Within DFT-r2SCAN, AlNb6W5 (space group Immm) is found to have a PDOS(EF) of niobium 4d orbitals per eV per atom of Nb of 0.47, a PDOS(EF) of tungsten 5d orbitals per eV per atom of W of 0.47 and a PDOS(EF) of aluminum 3p orbitals per eV per atom of Al of 0.27.
Within DFT-r2SCAN, YMgAl (space group P-62m) is found to have a modulus of elasticity in shear of 47.6 GPa, a Young's modulus (Y) of 113 GPa, a Poisson's ratio σ of 0.19, a D_calc of 3.27 g/cm3, an incompressibility K of 60.0 GPa and a universal elastic anisotropy (AU) of 0.32.
BaRhPdSn2 (space group I-4m2) was studied in DFT-r2SCAN, where its occupation n_5s per Sn atom equals 1.5, its band center ε_5s − EF of occupied Sn states equals -7.58 eV, its occupation n_5p per Sn atom equals 2.9 and its band center ε_5p − EF of occupied Sn states equals -2.72 eV.
Nb5W (space group Cmmm) was studied in DFT-r2SCAN, where its small-sphere absorption in water over the 400–700 nm range equals 12 μm²/μm³ and its small-sphere absorption in water over the 700–1350 nm range equals 4.6 μm²/μm³.
B4Fe2Mo (space group Immm) was studied in DFT-r2SCAN, where its electronic DOS at the Fermi energy equals 0.31 per eV per atom.
Within DFT-r2SCAN, C11H12N2O2 (space group P-1) is found to have a band gap Eg neglecting spin-orbit coupling (r2SCAN) of 3.58 eV.
Ba2Bi3Ca4F2 (space group I4/mmm) was studied in r²SCAN+rVV10, where its E_form equals -1.92 eV per atom.
Within r²SCAN+rVV10, Br6PoRb2 (space group I4/m) is found to have a me* (∥ ab) of 0.59 m0 and an electron effective mass along the c axis of 0.52 m0.
AlLa (space group Pbcm) was studied in DFT-r2SCAN, where its reflectance at a wavelength of 450 nm equals 62 %, its reflectance at a wavelength of 550 nm equals 62 %, its reflectance at a wavelength of 633 nm equals 61 % and its reflectance at a wavelength of 650 nm equals 61 %.
Within DFT-r2SCAN, BiLiO8W2 (space group P2/c) is found to have a mean Li Bader volume of 3.4 Å³, a mean Bi Bader volume of 17.2 Å³, a mean W Bader volume of 9.1 Å³ and a mean O Bader volume of 14.2 Å³.
Within r²SCAN+rVV10, CsLuS2 (space group R-3m) is found to have an occupation n_5p per Cs atom of 5.9, an occupied Cs 5p band center relative to the valence band maximum of -8.25 eV, an occupation n_5d per Lu atom of 1.8, an occupation n_4f per Lu atom of 14, an occupied Lu 4f band center relative to the valence band maximum of -3.57 eV and an occupation n_3p per S atom of 4.9.
Within DFT-r2SCAN, In6S19Sn8 (space group P1) is found to have an occupation n_5s per In atom of 0.9, an occupied In 5s band center relative to the valence band maximum of -6.61 eV, an occupation n_5p per In atom of 1.5, an occupation n_5s per Sn atom of 1.7, an occupied Sn 5s band center relative to the valence band maximum of -5.94 eV and an occupation n_5p per Sn atom of 1.7.
BaO8P2Si (space group R-3m) was studied in DFT-r2SCAN, where its main component Vzz of the EFG tensor at P equals -2.99 ×10²¹ V/m² and its ηQ(P) equals 0.00.
LaN4PZn2 (space group I-42m) was studied in DFT-r2SCAN, where its mean La Bader volume equals 17.7 Å³, its mean Zn Bader volume equals 10.6 Å³, its mean P Bader volume equals 3.6 Å³ and its mean N Bader volume equals 13.3 Å³.
ordered In0.25Ga0.75Te (space group P6_3mc) was studied in r²SCAN+rVV10 shifted to the HSE06 gap, where its long-wavelength index of refraction equals 2.99, its electronic dielectric constant equals 8.95, its real refractive index (589 nm) equals 3.40, its birefringence in the long-wavelength limit equals 0.040, its birefringence value (Δn) at λ = 589 nm equals 0.083 and its energy at which direct absorption first reaches 1 per micrometre equals 1.65 eV.
Ba2EuO6Ru (space group C2/m) was studied in DFT-r2SCAN, where its E_form equals -2.55 eV per atom.
Within DFT-r2SCAN, AcCeN4V (space group Cmcm) is found to have a L* of 67, an a* coordinate in CIELAB color space of 3, a b* (CIELAB color) of -1 and a chroma C* of 3.
Sr3PoO6 (space group P21/c) was studied in DFT-r2SCAN, where its mean Sr Bader volume equals 17.0 Å³, its mean Po Bader volume equals 11.6 Å³ and its mean O Bader volume equals 15.8 Å³.
Within DFT-r2SCAN, Ca2Cu (space group C2/m) is found to have a small-sphere absorption in water over the 400–700 nm range of 55 μm²/μm³ and a small-sphere absorption in water over the 700–1350 nm range of 4.7 μm²/μm³.
Ag2Hg2I3 (space group C2/m) was studied in r²SCAN+rVV10, where its occupation n_4d per Ag atom equals 9.9, its band center ε_4d − EF of occupied Ag states equals -3.82 eV, its occupation n_5d per Hg atom equals 10, its band center ε_5d − EF of occupied Hg states equals -6.51 eV, its occupation n_5p per I atom equals 5.5 and its band center ε_5p − EF of occupied I states equals -2.66 eV.
Within DFT-r2SCAN, Cu4AgBi (space group F-43m) is found to have a spectral position of the reflectivity minimum of 460 nm and a R at the reflectance dip of 55 %.
Within r²SCAN+U, Mn3O13P3 (space group P2_1/m) is found to have a V/N of 11.9 A^3/atom.
Br2Cu3F6Tc (space group C2/m) was studied in DFT-r2SCAN, where its volume magnetization μ0M equals 0.11 T and its DOS spin polarization at EF equals 100 %.
B4Ir4Y (space group P4_2/n) was studied in DFT-r2SCAN, where its real part of the dielectric function at 633 nm equals 12 and its imaginary permittivity ε″ at 633 nm equals 18.
Within DFT-r2SCAN, Mg3NiPd2 (space group P4/mmm) is found to have a reflectance at a wavelength of 450 nm of 50 %, a reflectance at a wavelength of 550 nm of 57 %, a reflectance at a wavelength of 633 nm of 66 % and a reflectance at a wavelength of 650 nm of 67 %.
Within r²SCAN+rVV10, BiCa2InSb (space group P2_1/m) is found to have an electronic density of states N(EF) with SO coupling of 0.17 per eV per atom.
Within DFT-HSE06, ordered Rb0.25Na0.75O2 (space group I4/mmm) is found to have a calculated band gap of 1.02 eV.
Within DFT-r2SCAN, AlIn5Y6 (space group Cmmm) is found to have an unscreened free-carrier plasma energy ħω_p of 3.64 eV, a lowest principal unscreened plasma frequency of 3.59 eV, a lowest plasmon excitation energy of 12.59 eV, a plasmonic FOM (−Re ε/Im ε) at 633 nm of 0.15, a solar absorptivity of the opaque material of 40 % and a luminous transmittance T_lum for a 10 nm thin film of 18 %.
C3Ti2V2 (space group C2/m) was studied in DFT-r2SCAN, where its plasma frequency equals 3.42 eV, its √⟨v_F²⟩ equals 3.54 ×10⁵ m/s, its ρλ equals 16.0 ×10⁻¹⁶ Ω m², its ωp,min equals 2.66 eV, its max. plasma freq. equals 4.10 eV and its ρ × λ (best axis) equals 11.6 ×10⁻¹⁶ Ω m².
Br8LiV2 (space group C2/m) was studied in r²SCAN+U+rVV10, where its E_form equals -0.97 eV per atom.
Within DFT-r2SCAN, GeNb2 (space group I4/mmm) (remark: metallic, and in good metals electrons carry most of the heat) is found to have a bulk/shear modulus ratio of 3.33, a compressional wave velocity of 5.51 km/s, a transverse acoustic velocity of 2.55 km/s, an average sound velocity of 2.87 km/s, a Debye characteristic temperature of 331 K and a κL,min of 0.88 W/m·K.
Within DFT-r2SCAN, LaMg8Pd4 (space group I4/mmm) is found to have a V/N of 19.4 A^3/atom.